## isolated system of one neutral chromium atom and one neutral selenium atom, lowest electronic state found, head-on collision, by centre-of-mass energy
scalar-relativistic Hartree-Fock results
remark: not checked against measurements
distance of closest approach at 1 eV: 1.929 Å
distance of closest approach at 3 eV: 1.804 Å
distance of closest approach at 10 eV: 1.577 Å
distance of closest approach at 30 eV: 1.312 Å
distance of closest approach at 100 eV: 1.032 Å
distance of closest approach at 300 eV: 0.792 Å

## isolated system of one neutral magnesium atom and one neutral mercury atom, lowest electronic state found, head-on collision, by centre-of-mass energy
scalar-relativistic r²SCAN results
remark: not checked against measurements
distance of closest approach at 1 eV: 2.265 Å
distance of closest approach at 3 eV: 1.982 Å
distance of closest approach at 10 eV: 1.647 Å
distance of closest approach at 30 eV: 1.347 Å
distance of closest approach at 100 eV: 1.052 Å
distance of closest approach at 300 eV: 0.799 Å

## an isolated pair of neutral Ti and Pb atoms, lowest electronic state found, head-on collision, by centre-of-mass energy
scalar-relativistic ωB97M-V results
remark: not checked against measurements
distance of closest approach at 300 eV: 0.895 Å
distance of closest approach at 1000 eV: 0.652 Å
distance of closest approach at 3000 eV: 0.4638 Å

## isolated system of one neutral molybdenum atom and one neutral barium atom, lowest electronic state found, head-on collision, by centre-of-mass energy
scalar-relativistic Hartree-Fock results
remark: not checked against measurements
distance of closest approach at 3000 eV: 0.514 Å

## isolated system of one neutral hydrogen atom and one neutral cobalt atom, lowest electronic state found, head-on collision, by centre-of-mass energy
scalar-relativistic PBE0 results
remark: not checked against measurements
distance of closest approach at 1000 eV: 0.1547 Å
distance of closest approach at 3000 eV: 0.0766 Å

## an isolated pair of neutral K and Sr atoms, lowest electronic state found, head-on collision, by centre-of-mass energy
scalar-relativistic PBE0 results
remark: not checked against measurements
distance of closest approach at 1 eV: 2.954 Å
distance of closest approach at 3 eV: 2.330 Å
distance of closest approach at 10 eV: 1.831 Å
distance of closest approach at 30 eV: 1.461 Å
distance of closest approach at 100 eV: 1.098 Å
distance of closest approach at 300 eV: 0.815 Å

## isolated system of one neutral nitrogen atom and one neutral tellurium atom, lowest electronic state found, head-on collision, by centre-of-mass energy
scalar-relativistic Hartree-Fock results
remark: not checked against measurements
distance of closest approach at 1000 eV: 0.4567 Å
distance of closest approach at 3000 eV: 0.2911 Å

## isolated system of one neutral rubidium atom and one neutral cesium atom, lowest electronic state found, head-on collision, by centre-of-mass energy
scalar-relativistic PBE0 results
remark: not checked against measurements
distance of closest approach at 1 eV: 2.829 Å
distance of closest approach at 3 eV: 2.449 Å
distance of closest approach at 10 eV: 2.042 Å
distance of closest approach at 30 eV: 1.679 Å
distance of closest approach at 100 eV: 1.292 Å
distance of closest approach at 300 eV: 0.972 Å

## an isolated pair of neutral O and Au atoms, lowest electronic state found, head-on collision, by centre-of-mass energy
scalar-relativistic PBE0 results
remark: not checked against measurements
distance of closest approach at 1 eV: 1.496 Å
distance of closest approach at 3 eV: 1.429 Å
distance of closest approach at 10 eV: 1.298 Å
distance of closest approach at 30 eV: 1.127 Å
distance of closest approach at 100 eV: 0.904 Å
distance of closest approach at 300 eV: 0.697 Å

## isolated system of one neutral silicon atom and one neutral palladium atom, lowest electronic state found, head-on collision, by centre-of-mass energy
scalar-relativistic PBE0 results
remark: not checked against measurements
distance of closest approach at 1000 eV: 0.531 Å
distance of closest approach at 3000 eV: 0.3609 Å

## isolated system of one neutral strontium atom and one neutral indium atom, lowest electronic state found, head-on collision, by centre-of-mass energy
scalar-relativistic CCSD(T) results
remark: not checked against measurements
distance of closest approach at 1000 eV: 0.689 Å
distance of closest approach at 3000 eV: 0.4837 Å

## isolated system of one neutral phosphorus atom and one neutral cesium atom, lowest electronic state found, head-on collision, by centre-of-mass energy
scalar-relativistic LDA results
remark: not checked against measurements
distance of closest approach at 1000 eV: 0.575 Å
distance of closest approach at 3000 eV: 0.3857 Å